DFT results

- amorphous InGaZnO4 with 6.9 OH per nm², N atom (bonded to 2 C and Ta, and to Ga of the surface) of intact adsorbed Ta(NMe2)5, coverage 0.86 per nm²: r²SCAN ΔSCF on r²SCAN+rVV10 geometries (remark: not checked against measurements; one small patch, and a learned potential made the glass; the surface is metastable, as it has a lower form; at best metastable, as a reacted form is lower) core-level N 1s binding-energy shift (relative to N bonded to 2 C and Ta in gaseous Ta(NMe2)5, 1.45, 1.45 and 2.04 Å from its heavy neighbours) 0.16 eV, initial-state part of the N 1s shift (relative to N bonded to 2 C and Ta in gaseous Ta(NMe2)5, 1.45, 1.45 and 2.04 Å from its heavy neighbours) 1.01 eV, final-state (screening) part of the N 1s shift (relative to N bonded to 2 C and Ta in gaseous Ta(NMe2)5, 1.45, 1.45 and 2.04 Å from its heavy neighbours) -0.85 eV
- wurtzite aluminium nitride, substitutional Li impurity at the Al site (Li<sub>Al</sub>), charge -2, atom: N with 3 Al at 1.81 to 1.82 Å and 1 Li at 2.02 Å, 2.0 Å from the defect: PBEsol ΔSCF on r²SCAN geometries (remark: such values missed their lab check) core-level N 1s binding-energy shift (relative to the perfect crystal) -2.05 eV
- SiO<sub>2</sub> over Si<sub>3</sub>N<sub>4</sub>, N atom (bonded to 4 Si at 1.76 to 1.98 Å; 1.9 Å from the defect's centre; 3.5 Å into the amorphous Si3N4 from the interface) at a Si dangling bond (backed by two N and one O) (charge +1; 1.9 Å into the amorphous Si3N4 from the interface) in a stack: r²SCAN ΔSCF on HSE06 geometries (remark: atoms' shifts narrowly missed their lab check; one small model of the interface) core-level N 1s binding-energy shift (relative to the mean line inside the amorphous Si3N4 without the defect) 2.10 eV
- α-cristobalite SiO2(101) with 4.9 single silanols per nm², N atom (in H3N2Ru; bonded to H, N and Ru; accepting an H bond from O) of the adsorbed product of the step O-Ru(C5H5)* + N2H4 → O-Ru(NHNH2)* + CpH (earlier: RuCp2 binds at O-H and loses Cp as CpH), coverage 0.61 per nm²: PBEsol ΔSCF on r²SCAN+rVV10 geometries (remark: not checked against measurements; the product may have lower forms) core-level N 1s binding-energy shift (relative to N bonded to 2 H and N in gaseous N2H4) -0.54 eV
- hydroxylated monoclinic HfO2(-111), with 2.3 terminal OH and 2.3 bridging OH per nm², N atom (bonded to 2 H and N; accepting an H bond from O, donating an H bond to O) of intact adsorbed N2H4, coverage 0.76 per nm²: PBEsol ΔSCF on r²SCAN+rVV10 geometries (remark: not checked against measurements) core-level N 1s binding-energy shift (relative to N bonded to 2 H and N in gaseous N2H4) -0.43 eV
- β-trisilicon tetranitride, complex of a substitutional C impurity at the N site and H at an interstitial site (C<sub>N</sub>–H<sub>i</sub>), charge 0, on the N site with 3 Si at 1.73 to 1.74 Å, atom: N with 3 Si at 1.72 to 1.74 Å, 2.5 Å from the defect: r²SCAN ΔSCF (remark: such values missed their lab check) core-level N 1s binding-energy shift (relative to the same site in the perfect crystal) -0.10 eV, core-level N 1s binding-energy shift (relative to the mean over N's sites in the perfect crystal) 0.00 eV, initial-state part of the N 1s shift (relative to the same site in the perfect crystal) -0.09 eV, final-state (screening) part of the N 1s shift (relative to the same site in the perfect crystal) -0.01 eV
- Ru(0001), with a quarter layer of O in hcp hollows (2×2), N atom (bonded to 2 C and Hf; one of 2 alike) of intact adsorbed Hf(NMe2)4, coverage 0.99 per nm²: r²SCAN ΔSCF on r²SCAN+rVV10 geometries (remark: not checked against measurements) core-level N 1s binding-energy shift (relative to N bonded to 2 C and Hf in gaseous Hf(NMe2)4, after adding the adsorbate-free surface's work function) -0.15 eV, initial-state part of the N 1s shift (relative to N bonded to 2 C and Hf in gaseous Hf(NMe2)4, after adding the adsorbate-free surface's work function) 1.50 eV, final-state (screening) part of the N 1s shift (relative to N bonded to 2 C and Hf in gaseous Hf(NMe2)4, after adding the adsorbate-free surface's work function) -1.65 eV
- bare TiN(100), N atom (bonded to 2 C and Hf, and to Ti of the surface; N-C 1.47 Å, N-Hf 2.16 Å, N-surface Ti 2.29 Å) of intact adsorbed HfCp(NMe2)3, coverage 0.86 per nm²: PBEsol ΔSCF on r²SCAN+rVV10 geometries (remark: not checked against measurements; the hole is probably overscreened in this small cell) core-level N 1s binding-energy shift (relative to N bonded to 2 C and Hf in gaseous HfCp(NMe2)3, after adding the adsorbate-free surface's work function) -0.71 eV
- clean (0001)-oriented α-Al<sub>2</sub>O<sub>3</sub> surface, N atom (bonded to 2 C and Zr) of intact adsorbed ZrCp(NMe2)3, adsorbate coverage of 0.73 per nm²: r²SCAN ΔSCF on r²SCAN+rVV10 geometries (remark: not checked against measurements; partly dissociated, with a bond stretched by over 18%; at best metastable, as a reacted form is lower) core-level N 1s binding-energy shift (relative to N bonded to 2 C and Zr in gaseous ZrCp(NMe2)3) -0.06 eV, initial-state part of the N 1s shift (relative to N bonded to 2 C and Zr in gaseous ZrCp(NMe2)3) 0.81 eV, final-state (screening) part of the N 1s shift (relative to N bonded to 2 C and Zr in gaseous ZrCp(NMe2)3) -0.87 eV
- clean Ir(111), N atom (bonded to 3 F, and to Ir of the surface) of intact adsorbed NF3, adsorbate coverage of 0.98 per nm²: RPBE ΔSCF on r²SCAN+rVV10 geometries (remark: not checked against measurements; at best metastable, as a reacted form is lower) core-level N 1s binding-energy shift (relative to N bonded to 3 F in gaseous NF3, after adding the adsorbate-free surface's work function) -3.77 eV
- Si<sub>4</sub>O<sub>5</sub>N<sub>2</sub>-on-silicon system with (001) substrate orientation, N atom (bonded to 3 Si at 1.70 to 1.73 Å; 6.1 Å from the defect's centre; 1.9 Å into the amorphous Si4O5N2 from the interface) at a Si vacancy (charge -1; spin moment 1 μB; 1.8 Å into the Si from the interface) in a stack: PBEsol ΔSCF on HSE06 geometries (remark: atoms' shifts narrowly missed their lab check; one small model of the interface; the mean of any spin-split line) core-level N 1s binding-energy shift (relative to the mean line inside the amorphous Si4O5N2 without the defect) -0.94 eV
- bare, unpassivated (110) RuAl, N atom (in C4H12N2Si; bonded to 2 C and Si) of reacted SiH2(NMe2)2 (split into C4H12N2Si (on Al and Ru) and 2 × H (on Ru)), adsorbate coverage of 1.00 per nm²: RPBE ΔSCF on r²SCAN+rVV10 geometries (remark: not checked against measurements; other products may be lower) core-level N 1s binding-energy shift (relative to N bonded to 2 C and Si in gaseous SiH2(NMe2)2, after adding the adsorbate-free surface's work function) -1.11 eV
- clean Rh(111), N atom (in C8H24N4Ta; bonded to 2 C and Ta; N-C 1.44 to 1.46 Å, N-Ta 2.04 Å) of reacted Ta(NMe2)5 (split into C8H24N4Ta (on Rh) and C2H6N (on Rh)), adsorbate coverage of 1.01 per nm²: RPBE ΔSCF on r²SCAN+rVV10 geometries (remark: not checked against measurements; other products may be lower) core-level N 1s binding-energy shift (relative to N bonded to 2 C and Ta in gaseous Ta(NMe2)5, the mean over its unlike such atoms, after adding the adsorbate-free surface's work function) 0.09 eV
- Cl–Si(100)(2×1) with one Si–Cl bond per dimer atom, N atom (bonded to 3 C; one of 2 alike) of intact adsorbed 1,3-dimethylimidazol-2-ylidene, adsorbate coverage of 0.85 per nm²: PBEsol ΔSCF on r²SCAN+rVV10 geometries (remark: not checked against measurements; a bond of the surface opens; less sure, as electrons probably drifted into a level that the hole pulls down) core-level N 1s binding-energy shift (relative to N bonded to 3 C in gaseous IMe) 0.82 eV
- HfZrO4 (space group Pc), Ga on Hf's site next to N on O's site, polar orthorhombic phase, Hf and Zr in alternate (001) planes, charge -2, on the O site with 2 Hf at 2.12 to 2.24 Å and 2 Zr at 2.15 to 2.26 Å, atom: N with 1 Ga at 1.95 Å, 2 Zr at 2.14 to 2.22 Å and 1 Hf at 2.19 Å, part of the defect: PBEsol ΔSCF on r²SCAN geometries (remark: such values missed their lab check) core-level N 1s binding-energy shift (relative to N on O's site at charge -1) 0.06 eV
- clean Mo(110), N atom (in C6H18HfN3; bonded to 2 C and Hf, and to Mo of the surface; one of 2 alike) of the adsorbed product of the step Hf(NMe2)4 → Hf(NMe2)3* + NMe2*, adsorbate coverage of 0.89 per nm²: r²SCAN ΔSCF on r²SCAN+rVV10 geometries (remark: not checked against measurements; the product may have lower forms) core-level N 1s binding-energy shift (relative to N bonded to 2 C and Hf in gaseous Hf(NMe2)4, after adding the adsorbate-free surface's work function) 0.34 eV, initial-state part of the N 1s shift (relative to N bonded to 2 C and Hf in gaseous Hf(NMe2)4, after adding the adsorbate-free surface's work function) 2.56 eV, final-state (screening) part of the N 1s shift (relative to N bonded to 2 C and Hf in gaseous Hf(NMe2)4, after adding the adsorbate-free surface's work function) -2.22 eV